Relaxed structures from a DFT study of the etch step (*N)2(*NH)ZrF + HCl(g) → (*N)2ZrClF···*NH2 (HCl adding across the Zr-N back bond (to *NH); Zr in place of the reacting Si atom; the site also has a dative bond to *NH) on β-Si3N4(0001) with 6.0 NH2 and 6.0 NH per nm²

They can include metastable forms, forms that only their symmetry keeps from distorting, and reference structures, such as a clean host or a free molecule. Many lattices were held, and may come from another functional. Learned potentials proposed many of the starting structures, and made any amorphous part.

A slab (1 Cl, 1 F, 44 H, 68 N, 44 Si and 1 Zr atoms), relaxed in r2SCAN+rVV10 with the first 60 atoms held:
159
Lattice="13.1581 0 0 -6.5791 11.3953 0 0 0 22.5" pbc="T T F"
H 10.907 0.976 6
H 6.859 1.361 6
H 1.971 1.461 6
H 4.328 4.775 6
H 0.28 5.159 6
H 8.55 5.26 6
H -2.251 8.573 6
H 6.859 8.958 6
H 1.971 9.058 6
H 4.546 1.866 6.36
H -0.657 2.727 6.36
H 9.269 3.005 6.359
H -2.033 5.664 6.36
H 5.922 6.525 6.36
H 2.689 6.803 6.359
H 4.546 9.463 6.36
H -0.657 10.323 6.36
H -3.89 10.602 6.359
N 8.772 0 7.197
Si 10.487 0.212 7.197
Si 7.731 1.379 7.197
Si 1.52 2.207 7.197
N -0.203 2.392 7.197
N 4.609 2.426 7.197
N 8.752 2.779 7.197
N 2.193 3.798 7.197
Si 3.908 4.011 7.197
Si 1.152 5.177 7.197
Si 8.099 6.006 7.197
N -1.97 6.225 7.197
N 6.376 6.191 7.197
N 2.173 6.577 7.197
N -4.386 7.597 7.197
Si -2.672 7.809 7.197
Si 7.731 8.975 7.197
Si 1.52 9.804 7.197
N -0.203 9.989 7.197
N 4.609 10.023 7.197
N -4.406 10.375 7.197
N 4.386 0 8.649
N 10.985 1.02 8.649
N 1.97 1.372 8.649
N 6.783 1.406 8.649
Si 5.059 1.591 8.649
Si -1.152 2.42 8.649
Si 9.251 3.586 8.649
N -2.193 3.799 8.649
N 4.406 4.818 8.649
N 0.203 5.205 8.649
N 8.549 5.171 8.649
Si -1.52 5.389 8.649
Si 5.427 6.218 8.649
Si 2.672 7.384 8.649
N 4.386 7.597 8.649
N -2.173 8.617 8.649
N 1.97 8.969 8.649
N 6.782 9.003 8.649
Si 5.059 9.188 8.649
Si -1.152 10.017 8.649
Si -3.908 11.183 8.649
N 8.771 0.013 10.133
Si 10.493 0.206 10.109
Si 7.73 1.4 10.107
Si 1.52 2.194 10.127
N -0.217 2.398 10.105
N 4.612 2.417 10.09
N 8.755 2.801 10.1
N 2.196 3.795 10.144
Si 3.91 4.004 10.104
Si 1.161 5.18 10.111
Si 8.082 6.003 10.098
N -1.945 6.216 10.097
N 6.36 6.194 10.091
N 2.176 6.592 10.099
N 8.772 7.583 10.124
Si -2.667 7.795 10.099
Si 7.737 8.966 10.095
Si 1.513 9.812 10.098
N -0.21 9.984 10.088
N 4.616 10.016 10.093
N -4.369 10.33 10.065
N 1.982 1.307 11.495
Si 5.049 1.571 11.535
Si -1.181 2.416 11.54
N -2.177 8.603 11.549
Si -1.153 9.988 11.543
Si -3.891 11.162 11.493
N 10.99 0.998 11.584
N 6.777 1.446 11.564
Si 9.242 3.624 11.554
N -2.198 3.813 11.636
N 4.412 4.814 11.558
N 0.232 5.185 11.582
N 8.531 5.194 11.56
Si -1.49 5.395 11.562
Si 5.416 6.222 11.552
Si 2.665 7.413 11.554
N 4.386 7.609 11.639
N 1.953 8.986 11.553
N 6.805 9.042 11.557
Si 5.082 9.192 11.551
N -2.177 11.368 11.612
N 4.42 2.417 12.896
N 8.743 2.745 12.936
N -2.022 6.267 12.93
N 6.432 6.264 12.922
N 2.162 6.563 12.948
N -0.167 9.994 12.934
N 4.573 10.051 12.936
Si 10.442 0.197 13.042
Si 7.715 1.381 13.02
N -0.233 2.4 13.019
Si 3.916 4.069 13.041
Si 8.125 6.063 13.008
Si -2.673 7.844 13.026
Si 7.721 9.027 13.034
Si 1.525 9.802 13.02
N -4.446 10.448 12.973
N 8.735 0.006 13.146
Si 1.171 5.173 13.06
N -4.383 7.66 13.166
N 2.237 3.854 13.31
Zr 1.978 1.813 13.534
H -0.304 3.325 13.473
H -2.422 5.638 13.626
H 2.901 6.565 13.649
H 6.086 6.939 13.605
H 4.222 9.411 13.648
H -0.577 10.594 13.646
H -0.799 1.863 13.681
H 9.463 2.784 13.652
H -3.696 10.402 13.669
H 4.667 1.922 13.751
N 6.748 1.387 14.446
N 4.499 4.865 14.441
N 0.124 5.073 14.415
N 8.679 5.233 14.42
N -2.239 8.73 14.43
N 6.731 8.929 14.444
N 2.094 9.008 14.438
N 10.864 0.966 14.519
H 5.466 5.136 14.533
H 8.328 4.299 14.579
H -0.581 5.771 14.593
H 6.127 9.719 14.628
F 3.318 0.927 14.719
H 1.762 8.079 14.651
H -1.268 8.892 14.651
H 6.32 2.236 14.788
H 11.736 0.849 15.03
H 7.022 0.793 15.214
H 10.115 1.185 15.159
H 0.474 4.625 15.251
H 4.06 4.617 15.316
H 8.649 5.781 15.271
H -2.794 8.572 15.259
H 7.265 8.716 15.279
H 2.176 9.582 15.267
Cl 0.677 1.546 15.731

A slab (1 Cl, 1 F, 44 H, 68 N, 44 Si and 1 Zr atoms), relaxed in r2SCAN+rVV10 with the first 60 atoms held:
159
Lattice="13.1581 0 0 -6.5791 11.3953 0 0 0 22.5" pbc="T T F"
H 10.907 0.976 6
H 6.859 1.361 6
H 1.971 1.461 6
H 4.328 4.775 6
H 0.28 5.159 6
H 8.55 5.26 6
H -2.251 8.573 6
H 6.859 8.958 6
H 1.971 9.058 6
H 4.546 1.866 6.36
H -0.657 2.727 6.36
H 9.269 3.005 6.359
H -2.033 5.664 6.36
H 5.922 6.525 6.36
H 2.689 6.803 6.359
H 4.546 9.463 6.36
H -0.657 10.323 6.36
H -3.89 10.602 6.359
N 8.772 0 7.197
Si 10.487 0.212 7.197
Si 7.731 1.379 7.197
Si 1.52 2.207 7.197
N -0.203 2.392 7.197
N 4.609 2.426 7.197
N 8.752 2.779 7.197
N 2.193 3.798 7.197
Si 3.908 4.011 7.197
Si 1.152 5.177 7.197
Si 8.099 6.006 7.197
N -1.97 6.225 7.197
N 6.376 6.191 7.197
N 2.173 6.577 7.197
N -4.386 7.597 7.197
Si -2.672 7.809 7.197
Si 7.731 8.975 7.197
Si 1.52 9.804 7.197
N -0.203 9.989 7.197
N 4.609 10.023 7.197
N -4.406 10.375 7.197
N 4.386 0 8.649
N 10.985 1.02 8.649
N 1.97 1.372 8.649
N 6.783 1.406 8.649
Si 5.059 1.591 8.649
Si -1.152 2.42 8.649
Si 9.251 3.586 8.649
N -2.193 3.799 8.649
N 4.406 4.818 8.649
N 0.203 5.205 8.649
N 8.549 5.171 8.649
Si -1.52 5.389 8.649
Si 5.427 6.218 8.649
Si 2.672 7.384 8.649
N 4.386 7.597 8.649
N -2.173 8.617 8.649
N 1.97 8.969 8.649
N 6.782 9.003 8.649
Si 5.059 9.188 8.649
Si -1.152 10.017 8.649
Si -3.908 11.183 8.649
N 8.765 0.023 10.136
Si 10.491 0.215 10.107
Si 7.725 1.409 10.113
Si 1.513 2.207 10.098
N -0.216 2.396 10.102
N 4.613 2.414 10.099
N 8.755 2.807 10.105
N 2.2 3.805 10.148
Si 3.916 4.004 10.113
Si 1.157 5.189 10.121
Si 8.081 5.999 10.09
N -1.956 6.208 10.105
N 6.359 6.196 10.094
N 2.18 6.599 10.103
N 8.768 7.577 10.133
Si -2.666 7.792 10.1
Si 7.737 8.965 10.095
Si 1.518 9.82 10.094
N -0.204 9.981 10.082
N 4.613 10.02 10.092
N -4.354 10.311 10.057
N 2.007 1.284 11.417
Si 5.038 1.562 11.548
Si 5.407 6.227 11.55
N -2.175 8.604 11.547
Si -1.14 9.979 11.536
Si -3.868 11.15 11.475
N 10.984 1.014 11.563
N 6.774 1.474 11.583
Si -1.13 2.404 11.589
Si 9.276 3.612 11.555
N -2.173 3.8 11.648
N 4.447 4.792 11.581
N 0.234 5.218 11.591
N 8.529 5.182 11.561
Si -1.486 5.388 11.576
Si 2.661 7.429 11.555
N 4.386 7.618 11.642
N 1.967 9.009 11.552
N 6.808 9.067 11.563
Si 5.079 9.209 11.557
N -2.162 11.354 11.6
N 4.341 2.343 12.933
Si 8.122 6.133 12.935
N -2.057 6.258 12.929
N 6.432 6.325 12.923
N 2.144 6.599 12.947
N -0.148 10.022 12.921
N 4.559 10.066 12.942
Si 10.473 0.242 13.029
Si 7.725 1.401 13.032
N -0.173 2.363 13.008
N 8.781 2.766 12.972
Si -2.65 7.854 13.038
Si 7.734 9.069 13.036
Si 1.542 9.829 13.02
N -4.415 10.477 12.977
Si 3.927 4.038 13.067
Si 1.154 5.201 13.085
N 8.758 0.031 13.176
N -4.374 7.687 13.158
N 2.254 3.914 13.312
Zr 1.801 1.899 13.368
H 6.143 7.099 13.531
H 9.594 2.583 13.576
H 4.176 9.43 13.642
H -0.569 10.601 13.642
H -0.509 3.089 13.651
H 2.839 6.668 13.685
H -3.654 10.369 13.658
H 4.769 1.947 13.771
H -2.062 5.745 13.81
H 8.478 4.146 14.131
N 10.852 1.145 14.444
N 6.72 1.453 14.443
N 8.428 5.145 14.43
H 5.408 5.365 14.355
N -2.222 8.764 14.428
N 6.743 8.944 14.44
N 2.085 9.022 14.448
N 4.682 4.673 14.47
N 0.181 5.119 14.486
H 11.809 1.401 14.635
H -1.227 8.9 14.554
H 6.099 9.705 14.608
H 1.677 8.119 14.65
H 6.395 2.364 14.754
H -0.508 5.776 14.832
H 9.294 5.407 15.035
H 7.632 5.236 15.06
H 7.081 0.949 15.243
F 2.136 1.22 15.18
H 10.356 0.875 15.283
H 0.586 4.622 15.268
H 4.105 4.824 15.284
H -2.577 8.29 15.26
H 7.278 8.747 15.279
H 2.08 9.605 15.275
Cl -2.524 5.957 16.215
